Q: What does r²SCAN give for GaTaF6 [Fm-3m] (remark: has imaginary modes; without LO-TO splitting)?
A: The highest optical phonon frequency at Γ is 687 cm-1.

Q: What does r²SCAN give for BiMoO4F [C2/m] (remark: without LO-TO splitting)?
A: The highest optical phonon frequency at Γ is 954 cm-1.

Task: estimate the r²SCAN result for AgBC4N4 [P-43m] (remark: without LO-TO splitting).
Answer: highest optical phonon frequency at Γ 2321 cm-1

Q: What does r²SCAN give for CaSc2O4 [Fd-3m] (remark: without LO-TO splitting)?
A: The highest optical phonon frequency at Γ is 637 cm-1.

Q: What does r²SCAN give for SrY2PtO5 [P4/mbm] (remark: has imaginary modes; without LO-TO splitting)?
A: The highest optical phonon frequency at Γ is 770 cm-1.

Q: What does r2SCAN+rVV10 give for HfMo2O8 [P-3m1] (remark: without LO-TO splitting)?
A: The highest optical phonon frequency at Γ is 1026 cm-1.

Q: What does r2SCAN+rVV10 give for Nd4N2Te3 [Pnma] (remark: without LO-TO splitting)?
A: The highest optical phonon frequency at Γ is 619 cm-1.

Q: What does r²SCAN give for CuScSe2 [C2/m] (remark: without LO-TO splitting)?
A: The highest optical phonon frequency at Γ is 268 cm-1.

Q: What does r²SCAN give for Fe3PtN [Pm-3m] (remark: without LO-TO splitting)?
A: The highest optical phonon frequency at Γ is 673 cm-1.

Q: What does r²SCAN give for Y2(CN2)3 [C2/m] (remark: without LO-TO splitting)?
A: The highest optical phonon frequency at Γ is 2103 cm-1.

Q: What does r²SCAN give for Fe2Co [Cmmm] (remark: without LO-TO splitting)?
A: The highest optical phonon frequency at Γ is 319 cm-1.

Task: estimate the r²SCAN result for SrIr2P2 [P3_221] (remark: without LO-TO splitting).
Answer: highest optical phonon frequency at Γ 491 cm-1

Task: estimate the r2SCAN+rVV10 result for Ca3SnSe4 [P4/mmm] (remark: without LO-TO splitting).
Answer: highest optical phonon frequency at Γ 206 cm-1

Task: estimate the r²SCAN result for Nb2O5 [P2_12_12_1] (remark: without LO-TO splitting).
Answer: highest optical phonon frequency at Γ 932 cm-1
Experiment gives Nb2O5 (H, P2/m) a highest zone-centre phonon of 995 cm⁻¹ (298 K).

Q: What does r2SCAN+rVV10 give for MgAl2Te3Se [P1] (remark: without LO-TO splitting)?
A: The highest optical phonon frequency at Γ is 352 cm-1.

Task: estimate the r2SCAN+U result for Bi12MnO20 [C2] (remark: without LO-TO splitting).
Answer: highest optical phonon frequency at Γ 695 cm-1